Computed values

[r²SCAN-L] LiH3N3C3O3Cl [R3m], neutral oxygen vacancy, 28-atom cell: theoretical widest gap near the Fermi level = 3.451 eV, theoretical gap between filled and empty levels = 3.451 eV